With DFT-HSE06, we obtain for a (101) film of La3N6Ti2 (film thickness ~8 Å, plane indexed on the ordered lattice, Zr replacing the outermost Ti atoms) a computed Eg of 0.0 eV.

Calculations on the (100) tetragonal Nb8Ta surface (I4/mmm) (film 14.7 angstroms in thickness) with DFT-PBEsol yield a surface energy per unit area of 2.6 J m-2.

Calculations on tetragonal BiPd12Y3 (P4/mmm) with r2SCAN+SOC yield a near-Fermi-level density of states (DOS, window half-width ≈ 0.4 eV) of 0.394 states/eV per atom.

Calculations on a sheet of GeSSe (Pmm2) (1 layer) with rVV10 yield a formation enthalpy of -0.2 eV per atom.

Calculations on neutral molybdenum on the titanium site (Mo_Ti) (site 3 of 4) in trigonal C2MoSiTi2 (P3m1) (pure-element reservoirs, 48-atom supercell) with DFT-PBEsol yield a ΔEf of 1.6 eV.

Calculations on monoclinic KLa2O6Ta (C2/m) with DFT-HSE06 yield a computed largest Eg near the Fermi energy of 5.335 eV and a computed E_gap (HOMO-LUMO) of 5.335 eV.

Calculations on a sheet of tetragonal BiFSe2Sr (P4/nmm) (thickness of 2 layers) with HISS yield a conduction-band effective mass of 0.10 mₑ.

Calculations on a neutral zinc vacancy (V_Zn) in tetragonal Si3SrZn4 (P4/mmm) (pure-element reservoirs, 32-atom supercell) with MACE-MPA-0 (machine-learned potential) yield a ΔEf of 0.5 eV.